DFT results

At the DFT (PBEsol) level, Co₂RhAl₄ (R3̄m, rhombohedral) shows a c33 of 281.5 GPa, a c44 of 79.91 GPa, a Poisson's ratio (Voigt–Reuss–Hill average) of 0.262, a polycrystalline longitudinal sound velocity of 6.913 km s⁻¹, a S-wave velocity of the polycrystalline material of 3.924 km s⁻¹ and a Debye temperature ΘD from the average sound velocity of 548.9 K.